An O atom (bonded to 2 In and 1 Ga; 3.92 Å from the defect) at an O vacancy holding one H (charge -1; as H on metal; the missing O was bonded to 1 In, 1 Ga and 2 Zn; nearest metals Ga at 1.8 Å, Zn at 1.8 Å, In at 2.4 Å, Zn at 2.4 Å and Ga at 2.6 Å) in amorphous In-Ga-Zn-O (In:Ga:Zn = 3:2:1) was studied in LAK on r2SCAN geometries (remark: such values missed their lab check; a learned potential made the glass; it may ionize in a larger cell; metals trap two of the electrons, and in HSE06 such forms are almost never as stable as charge +1), where its quadrupole coupling C_Q of ¹⁷O equals 3.44 MHz.